First-principles data

According to r2SCAN, a dilute Ta-for-Nb substitution in tetragonal Nb4N5 [I4/m] (remark: with a chemical potential of -2.73 eV for the replaced atom) has a dissolution energy from the elemental solute of -2.90 eV.
According to HSE06, Ge on La's site next to Hf on La's site in hexagonal La2O3 [P-3m1] has an E_bind (positive if bound) for (Ge_La-Hf_La)²⁺ formed from Ge_La⁺ + Hf_La⁺ of 0.33 eV.
At the r2SCAN level, a neutral vacancy on the W sublattice in orthorhombic W2C (μ_W at the W-rich limit) shows a formation energy of 1.7 eV.
According to r²SCAN+rVV10 with HSE06 band edges, Tl on Se's site in Tl2HfSe3 [P21/m] (site 2e at 0.45 0.25 0.29, in the growth that favours it most) (remark: further charges may be stable) has a defect formation energy at mid-gap of 2.19 eV.
According to HSE06, the (001) facet of monoclinic ZrMoO5 [C2/c] (a half layer of Zr termination above O, from the bulk band edges) has an ionization potential (IP) of 8.9 eV.
According to r²SCAN with HSE06 band edges, a B-for-Sn substitution in MgAgAs-type ScAuSn has a charge-state transition level (0/−) referenced to the VBM of 0.03 eV and a charge-state transition level (0/−) under the CBM of 0.28 eV.
According to HSE06, the (010) facet of monoclinic La2AgP2O [C2/m] (La2AgP2O termination above La2AgP2O, from the bulk band edges) has an ionization potential (IP) of 3.5 eV.
According to r2SCAN, the (10-1) surface of Ti6C5 [C2/m] (ending in Ti over Ti4C5) has a workfunction of 3.9 eV.
At the PBE0 level, a F interstitial defect neighboring a C-for-O substitution in m-ZrO2 (remark: C_O–F_i(+2) can rearrange into a lower defect; C_O–F_i can rearrange into a lower defect; F_i can rearrange into a lower defect) shows an E_bind (positive if bound) for (C_O-F_i)²⁺ formed from C_O³⁺ + F_i⁻ of 2.00 eV.
At the HSE06 level, a random alloy of Pb0.756Sr0.244Se [Fm-3m] shows a bandgap calculated with spin–orbit coupling (SOC) of 1.13 eV and a calculated bandgap bowing coefficient b of 3.19 eV.
At the r²SCAN with HSE06 band edges level, a N-for-S substitution in tetragonal Rb2Cu2TiS4 [P4_2/mcm] shows a zero-phonon transition energy for electron capture by the q = 0 defect of 1.41 eV, a dFC (electron capture, initial charge state 0) of 0.33 eV, an average vibrational quantum for electron capture by a centre of charge 0 of 42 meV, a Huang–Rhys factor (lower bound) for electron capture in the 0 charge state of 7.9, a classical energy barrier to non-radiative electron capture by the defect in charge state 0 of 0.90 eV and a photoluminescence peak energy for radiative recombination of a conduction-band electron with the defect in charge state 0 of 1.08 eV.
According to r²SCAN with HSE06 band edges, an Al-for-Zn substitution in orthorhombic ZnTa2O6 (at the defect's most favorable μ limit) (remark: further charges may be stable) has a formation energy at the VBM for charge state +1 of -3.34 eV.